Computed values

At the PET-OMat-S (machine-learned potential) level, A15 V3Au (Pm-3n, no. 223) shows an energy of formation of -0.06 eV/atom.

According to DFT-PBEsol, La2YAu3O6 (C2/m, no. 12) has an energy of formation of -2.24 eV/atom.

According to SevenNet-0 (machine-learned potential), Pb3CdTe4 (Amm2, no. 38) (remark: doubtful: it includes the strain energy of another functional's geometry) has an energy of formation of -0.34 eV/atom.

At the optB88-vdW level, ordered YSc0.5In0.5N2 (Cmmm, no. 65) (remark: doubtful: it includes the strain energy of another functional's geometry) shows an energy of formation of -1.66 eV/atom.

At the hybrid DFT (HSE06) level, NbSTe (Cm, no. 8) (remark: doubtful: it includes the strain energy of another functional's geometry) shows an energy of formation of -0.85 eV/atom.

According to PET-OMAD-S+D3(BJ) (machine-learned potential), C8H6IN (P-1, no. 2) has an energy of formation of 0.05 eV/atom.

According to DFT-PBEsol, YAgCuPb (F-43m) has an energy of formation of -0.23 eV/atom.

At the DFT-PBEsol level, Ag3CoCu6Al2 (Cm, no. 8) shows an energy of formation of 0.02 eV/atom.

According to DFT (LDA), LiIn3Sb2Te2 (P-4m2, no. 115) (remark: doubtful: it includes the strain energy of another functional's geometry) has an energy of formation of -0.32 eV/atom.

At the PET-OMat-S (machine-learned potential) level, Ba6MgLi (I4/mmm, no. 139) shows an energy of formation of 0.00 eV/atom.

At the DFT (r2SCAN) level, MnCrB8 (P2/m, no. 10) shows an energy of formation of -0.26 eV/atom.

According to DFT (r2SCAN), ordered AlP0.5As0.5 (R-3m, no. 166) has an energy of formation of -0.35 eV/atom.